formula; symmetry; system; functional; remark; result
ZrSiO4; I41/amd, #141; N–N defect pair (N_O–N_O); r2SCAN meta-GGA; -; "complex binding energy for N_O^× + N_O^• -> (N_O–N_O)^• (positive means attraction) 2.35 eV; complex binding energy for N_O^× + N_O^× -> (N_O–N_O)^× (positive means attraction) 1.19 eV; complex binding energy for N_O′ + N_O′ -> (N_O–N_O)′′ (positive means attraction) -0.34 eV"
rhombohedral GaF3; -; Si-on-Ga substitution (Si_Ga); r²SCAN with HSE06 band edges; further charges may be stable; "unpaired electron number in the q = +1 state 0.00; unpaired electron number in the q = 0 state 1"
LiGaSi2O6 clinopyroxene; C2/c, #15; Al-on-Si substitution (Al_Si), at the chemical potential limit most favorable to the defect; r²SCAN with HSE06 band edges; The perfect crystal gains by a distortion that a defect or a carrier set off in another calculation, so it is probably unstable at 0 K, and these numbers are for the undistorted form; "formation energy in the +2 charge state with the Fermi level at the valence band maximum 1.45 eV; formation energy in the 0 charge state with the Fermi level at the valence band maximum 2.31 eV; formation energy in the -1 charge state with the Fermi level at the valence band maximum 3.86 eV"
Ag2Ta4O11; R-3c, #167; Ni-on-Ta substitution (Ni_Ta), 6b site (0, 0, 0), in equilibrium with the compound's decomposition products; r²SCAN with HSE06 band edges; -; "formation energy in the +1 charge state with the Fermi level at the valence band maximum 2.24 eV; formation energy in the 0 charge state with the Fermi level at the valence band maximum 3.03 eV; formation energy in the -1 charge state with the Fermi level at the valence band maximum 3.96 eV; formation energy in the -2 charge state with the Fermi level at the valence band maximum 5.40 eV; formation energy in the -3 charge state with the Fermi level at the valence band maximum 6.93 eV"
4H-SiC; -; C–Ge defect pair (C_i–Ge_Si); HSE06 hybrid DFT; -; "charge-state transition level (+2/+1) referenced to the VBM 1.07 eV; charge-state transition level (+2/+1) under the CBM 2.07 eV; charge-state transition level (+1/0) referenced to the VBM 1.67 eV; charge-state transition level (+1/0) under the CBM 1.47 eV; charge-state transition level (0/-1) referenced to the VBM 2.39 eV; charge-state transition level (0/-1) under the CBM 0.75 eV"
Sr2NdBiO6; P21/c; (010) surface, ending in O over O and SrO; r2SCAN meta-GGA; -; specific surface energy 1.11 J/m2
ZnSe2O5(1 1 0) surface; C2/c, #15; Se-terminated, with O beneath, from the bulk band edges; r2SCAN meta-GGA; -; E_vac − E_CBM 2.94 eV
AgV2(P2O7)2(0 0 1) surface; P-1, #2; terminated by a half layer of AgV, with O beneath; r2SCAN meta-GGA; -; specific surface energy 1.27 J/m2
BaZr2F10; C2/c; self-trapped electron; r2SCAN meta-GGA; -; "trapping energy E_trap 1.10 eV; energy level below the conduction band minimum 2.54 eV; lattice distortion energy 1.44 eV; hopping barrier 0.30 eV"
Cd0.364Mg0.636Se; P63mc; random alloy; r²SCAN+rVV10; -; "mixing energy per atom (ΔE_mix) 2.3 meV atom⁻¹; interaction parameter Ω 0.019 eV per shared site; ρ 4.18 g/cm3; excess volume relative to Vegard's law -0.1 %"
c-Si; -; Sb–C defect pair (Sb_Si–C_Si); HSE06 hybrid DFT; -; "magnetic moment (q = +1) 0 μB; magnetic moment (q = 0) 1 μB; magnetic moment (q = -1) 0 μB"
BaNiGe; Pnma; (100) surface, ending in BaGe over Ni; r2SCAN meta-GGA; -; average surface stress (fxx + fyy)/2 (positive in tension) 0.0 N/m
B11 TiAu(1 0 0) surface; P4/nmm, #129; terminated by a half layer of TiAu, with TiAu beneath; r2SCAN meta-GGA; -; E_vac − EF 3.73 eV
Y3Au3Sb4(1 0 0) surface; I-43d, #220; terminated by a half layer of Y2Au2, with 2 Sb beneath; r2SCAN meta-GGA; -; E_vac − EF 4.44 eV
O0.067Te0.933; P3121, #152; random alloy; r²SCAN+rVV10; The cell didn't keep the structure that is given, since its atoms moved up to 0.9 Å from their sites, so its values are those of a distorted form; "mixing energy per atom (ΔE_mix) -50.6 meV atom⁻¹; interaction parameter Ω -0.813 eV per shared site; ρ 6.02 g/cm3; excess volume relative to Vegard's law 2.4 %"
Mn3As2(2 0 -1) surface; C2/m, #12; terminated by a half layer of Mn, with MnAs beneath; r2SCAN meta-GGA; -; average surface stress (fxx + fyy)/2 (positive in tension) -0.2 N/m
MgZr2(01-12) surface; R-3m, #166; terminated by a half layer of Mg, with Zr beneath; r2SCAN meta-GGA; -; E_vac − EF 3.82 eV
SrBiSe2F; P4/nmm, #129; F vacancy (V_F); HSE06 hybrid DFT; By its imaginary polar vibration the perfect crystal would distort at 0 K, and these numbers are for the undistorted form; "charge-state transition level (+1/0) referenced to the VBM 1.00 eV; charge-state transition level (+1/0) under the CBM 0.00 eV"
VPd2; Immm, #71; neutral vanadium vacancy (Vac_V), V-rich conditions; r2SCAN meta-GGA; -; "formation energy of the unrelaxed defect 2.31 eV; change in total magnetic moment 1.9 μB"
half-Heusler YPdSb; -; N-on-Sb substitution (N_Sb), at the chemical potential limit most favorable to the defect; r²SCAN with HSE06 band edges; -; "formation energy in the 0 charge state with the Fermi level at the valence band maximum 4.20 eV; formation energy in the -1 charge state with the Fermi level at the valence band maximum 4.31 eV; formation energy in the -2 charge state with the Fermi level at the valence band maximum 4.83 eV"
Na3InCl6(10-10) surface; P-31c, #163; terminated by a half layer of Na, with 2 Cl beneath; r²SCAN+rVV10; -; specific surface energy 0.25 J/m2
M-YTaO4(1 1 0) surface; C2/c, #15; YO-terminated, with O beneath, from the bulk band edges; r2SCAN meta-GGA; -; E_vac − E_CBM 0.96 eV
Bi2CoO3(SO4); Pbcm; (010) surface, ending in BiO over 2 O, from the bulk band edges; r²SCAN+U+rVV10; -; E_vac − E_CBM 2.24 eV
zinc-blende ZnTe; -; H–Cl defect pair (H_i–Cl_Te); HSE06 hybrid DFT; -; "complex binding energy for Cl_Te^• + H_i^• -> (Cl_Te–H_i)^•• (positive means attraction) -0.28 eV; complex binding energy for Cl_Te^• + H_i′ -> (Cl_Te–H_i)^× (positive means attraction) 1.20 eV"
Sr4Hf3SnO12; P-1, #2; La-on-Sr substitution (La_Sr), 2i, frac. coords. 0.5 0.03 0.25, growth conditions minimizing the defect's E_form; r²SCAN with HSE06 band edges; -; formation energy with the Fermi level at midgap -0.24 eV
Ag3BiCd2O6; C2/m, #12; -; r2SCAN meta-GGA; -; density of states at the Fermi energy including spin-orbit interaction 0.05 per eV per atom
ScFe2; Fd-3m; (110) surface, ending in Fe over ScFe; r2SCAN meta-GGA; -; E_vac − EF 3.80 eV
alpha-Fe2O3; R-3c; (10-11) surface, ending in O over Fe; r²SCAN+U; -; "energy of filled surface states above the top of the valence band 0.40 eV; average surface stress (fxx + fyy)/2 (positive in tension) 0.2 N/m"
sulvanite-type Cu3NbS4; -; Cu vacancy (V_Cu), at the chemical potential limit most favorable to the defect; r²SCAN with HSE06 band edges; -; formation energy with the Fermi level at midgap 0.05 eV
Ag2PdIrF8(0 1 0) surface; P-1, #2; Ag-terminated, with F beneath, from the bulk band edges; HSE06 hybrid DFT; -; E_vac − E_CBM 5.71 eV
TiSb2; I4/mcm, #140; dilute Sr solute; r2SCAN meta-GGA; it replaces Ti; "heat of solution ΔH_sol at the solubility limit 2.58 eV; volume change 28.7 Å³ per solute atom"
LiN3; C2/m, #12; C-on-N substitution (C_N), 2d (0, 0.5, 0.5), μi fixed by equilibrium with the decomposition products; r²SCAN with HSE06 band edges; further charges may be stable; formation energy with the Fermi level at midgap 1.41 eV